DFT results

Formula; Space group; Case; Functional; Strain energy [meV/atom]; avg. in-plane stress (+ = tension) [GPa]
Co2Ir; P-3m1; +1.6% biaxial strain in the (0001) plane; MACE-MPA-0 (machine-learned potential); 10.88; 8.410